Computed values

| formula | system | method | remark | result |
|---|---|---|---|---|
| antiparallel-stacked CdBr₂ bilayer (interlayer sliding, AbC AcB → AbC BaC) | stacking listed bottom to top, anions in uppercase | DFT (LDA) | not checked against measurements | lattice constant set equal to that of the freestanding monolayer 3.891 angstrom; change in the potential step ΔV = V(vacuum above) − V(vacuum below) -9.7 mV; switchable 2D polarization (half the absolute change in out-of-plane dipole moment per unit area) 0.043 pC/m; sliding barrier ΔE 13.07 meV per unit cell; interlayer slip barrier per unit interface area 0.997 meV/Å²; maximum interlayer shear stress 229 MPa |
| bilayer of GaSe-type Ga2SeTe (Se-Ga-Ga-Te from the bottom) on ZrSe2 sliding from AbC AbbA to AbC BccB stacking | stacking notation starts at the bottom, capitals mark anions, common in-plane lattice imposed on the layers | rev-vdW-DF2 | not checked against measurements | lattice const. 3.856 angstrom |